DFT results

Within HSE06 ΔSCF on r2SCAN+rVV10 geometries, a surface Hf atom (bonded to 3 O and 3 F, and to O of the adsorbate; 2.7 Å below the adsorbate-free surface's top heavy atom) beside intact adsorbed Mo(CO)6 on F/a-HfO2 at 6.7 F atoms nm⁻² (coverage = 0.84/nm2) (remark: its lab check passed, but had no case like this; one small patch, and a learned potential made the glass; the surface is metastable, as it has a lower form; less sure for a transition metal in a compound) is found to have a Hf 4f7/2 BE shift from the substrate signal of 0.86 eV.